- Pd2Ta (space group #63), (001) in-plane biaxial strain of +1.6%, no out-of-plane cell relaxation: r2SCAN-L (remark: doubtful) ΔE vs. the undeformed cell 11.88 meV/atom, mean in-plane stress (negative in compression) 7.238 GPa